Computed values

With mBEEF, we obtain for monoclinic Ti-Pt-Zn compound TiPt₂Zn₂ (110) (C2/m, monoclinic) (9.8 Å slab) (remark: doubtful: it includes the strain energy of another functional's geometry) a surface energy γ of 2.02 J/m2.
With HSE06, we obtain for hexagonal Sr₆SiSn₂ (101̄0) (P6̄2m, hexagonal) (7.5 Å slab) (remark: doubtful: it includes the strain energy of another functional's geometry) a surface energy γ of 0.63 J/m2.
Calculations on the (110) surface of CrPd4 (I4/m) (12.9 Å film) with r²SCAN (remark: not the ground state) yield a surface energy γ of 1.83 J/m2.
Calculations on tetragonal barium niobium rhodium arsenide BaNbRhAs₂ (100) (I4̄m2, tetragonal) (6.1 Å slab) with PBEsol yield a surface energy γ of 1.36 J/m2.
With r²SCAN, we obtain for orthorhombic B₅P₂AsSb₂ (010) (Imm2, orthorhombic) (3.4 Å slab) a surface energy γ of 0.79 J/m2.
With SevenNet-l3i5 (machine-learned potential), we obtain for tetragonal In₂BSb₃ (100) (I4̄m2, tetragonal) (4.2 Å slab) a surface energy γ of 0.31 J/m2.
Calculations on CuAl2-type Cr₂B (101) (8.1 Å slab) with HSE06 (remark: doubtful: it includes the strain energy of another functional's geometry) yield a surface energy γ of 3.73 J/m2.
With HISS, we obtain for the (11-20) surface of GaAl3P2As2 (P3m1) (9.8 Å film) (remark: doubtful: it includes the strain energy of another functional's geometry) a surface energy γ of 0.84 J/m2.
Calculations on B2 YAl (110) (10.1 Å slab) with r²SCAN-L yield a surface energy γ of 1.09 J/m2.
With MACE-MPA-0 (machine-learned potential), we obtain for the (001) surface of La5SiTe4 (I4/m) (12.7 Å film) a surface energy γ of 0.41 J/m2.
With LDA, we obtain for trigonal ScPbIO₆ (112̄0) (P312, trigonal) (5.4 Å slab) (remark: doubtful: it includes the strain energy of another functional's geometry) a surface energy γ of 1.17 J/m2.
With r²SCAN+rVV10, we obtain for the (100) surface of BaSrCa2Sb2O (I4mm) (9.6 Å film) a surface energy γ of 1.01 J/m2.